Within LAK, MgCd4S2Se3 in Imm2 is found to have a calculated band gap of 1.8 eV. SrTi2C2 in I4/mmm, tetragonal was studied in r2SCAN meta-GGA, where its wavenumber of the lowest-lying optical phonon at the Brillouin zone centre (negative if imaginary) equals 25.40 cm-1. Within DFT (PBEsol), Ba2CuNiO4 in C2/m, monoclinic is found to have an average volume per atom of 15 Å^3/atom. Within HSE12, barium pernitride in I4/mmm, tetragonal is found to have a calculated band gap of 0.0 eV. TiMo2Pt in F-43m, cubic was studied in r2SCAN meta-GGA, where its enthalpy of formation equals -0.2 eV/atom. h-boron nitride in P63/mmc, hexagonal ([11-20]–[1-100] shear strain: +3%) was studied in HSE06+BSE, where its binding energy Eb of the lowest-energy direct exciton equals 0.805 eV, its energy of the first bright exciton equals 5.184 eV and its 589 nm refractive index with excitonic contributions included equals 2.189. Experimentally, unstrained BN (3-coordinated, P63/mmc) has a refractive index of 1.952 (at 589 nm, mean over crystal directions). Experimentally, unstrained BN (hBN, P63/mmc) has an exciton binding energy of 149 meV, or 0.149 eV (single crystal, optical absorption and cathodoluminescence). La3YSb4 in Cmmm, orthorhombic was studied in r²SCAN+rVV10 (remark: doubtful: it includes the strain energy of another functional's geometry), where its enthalpy of formation equals -1.5 eV/atom. Within r2SCAN meta-GGA, Ga2InN2As in P3m1, trigonal (remark: doubtful) is found to have an intrinsic resistivity at 300 K of 45 μΩ-cm.